Simulation summary

At the WC level, CdV2Se4 (Fd-3m, cubic) shows a net magnetization of 0.6 Bohr magnetons per atom. According to GGA-PBE, Co3Mn2S2 (R-3m, rhombohedral) (-3% equibiaxial strain in (0001)) has a net magnetization of 1.0 Bohr magnetons per atom. According to WC, SrRuO3 (I4/mcm) (+3.6% uniaxial strain along [100]) has a net magnetization of 0.3 Bohr magnetons per atom. As measured, unstrained SrRuO3 (orthorhombic) has a saturation moment per atom of 0.28 μB (low temperature). According to GGA-PBE, Co7Zn5B3 (Pmma, orthorhombic) has a net magnetization of 0.0 Bohr magnetons per atom. According to optB88-vdW, Cu2Cd3Sn3O8 (P4mm, tetragonal) has a net magnetization of 0.0 Bohr magnetons per atom. At the optB88-vdW level, Co3Ge2 (P-6m2) (-1.5% uniaxial strain along [0001]) shows a net magnetization of 0.4 Bohr magnetons per atom. According to GGA-PBEsol, MnFe3B4 (Pm) (-2% biaxial strain in the (001) plane) has a net magnetization of 0.7 Bohr magnetons per atom. According to GGA-PBE, Mo2CrAs (I222) has a net magnetization of 0.0 Bohr magnetons per atom. According to rVV10, a sheet of Ge2MoCrTe6 has a net magnetization of 0.6 Bohr magnetons per atom. According to r²SCAN, Mn3Ni2O7 (Cmcm) has a net magnetization of 1.3 Bohr magnetons per atom. According to LDA, Ag3CdNiSe4 (P-43m, cubic) has a net magnetization of 0.0 Bohr magnetons per atom. At the r²SCAN level, filled skutterudite NaFe4Sb12 (+4.5% equibiaxial strain in (001)) shows a net magnetization of 0.2 Bohr magnetons per atom.